Computed values

Formula	Symmetry	Method	Absorption of a small sphere in water (400 to 700 nm) [μm²/μm³]	Absorption of a small sphere in water (700 to 1350 nm) [μm²/μm³]
cubic intermetallic LaMgPd<sub>4</sub>	F-43m, no. 216	r²SCAN	19	5.1
tetragonal intermetallic Sc<sub>5</sub>HfZn<sub>4</sub>	P4/mmm, no. 123	r²SCAN	18	7.6
orthorhombic intermetallic MnCo<sub>5</sub>	Cmmm, no. 65	r²SCAN	13	6.2
tetragonal intermetallic MgMoPt<sub>2</sub>	P4/mmm, no. 123	r²SCAN	13	3.7
monoclinic intermetallic NiAgZn<sub>4</sub>	C2/m, no. 12	r²SCAN	16	4.3
orthorhombic intermetallic LaY<sub>2</sub>Al	Immm, no. 71	r²SCAN	17	4.9
monoclinic intermetallic Y<sub>2</sub>RuGa<sub>2</sub>	C2/m, no. 12	r²SCAN	20	5.5
tetragonal intermetallic Ni<sub>2</sub>VGa	P4/mmm, no. 123	r²SCAN	13	5.0
tetragonal intermetallic BaZn<sub>9</sub>Al<sub>4</sub>	I4/mcm, no. 140	r²SCAN	8.8	2.3
tetragonal calcium magnesium gold silicide Ca<sub>2</sub>MgAu<sub>4</sub>Si<sub>3</sub>	P-4m2, no. 115	r²SCAN	21	7.5
Ca2MgZn5	Cmcm	r²SCAN	24	2.9
rhombohedral intermetallic Ba<sub>3</sub>Ca<sub>2</sub>Mg<sub>7</sub>	R-3m, no. 166	r²SCAN	32	6.2
tetragonal scandium nickel antimonide ScNi<sub>5</sub>Sb	P4/mmm, no. 123	r²SCAN	15	2.8
La2Rh3ZnAs4	P-4m2	r²SCAN	15	8.0
tetragonal intermetallic InGaSn	I4mm, no. 107	r²SCAN	3.3	0.98
monoclinic intermetallic Hf<sub>2</sub>NiRh	P2<sub>1</sub>/m, no. 11	r²SCAN	15	4.9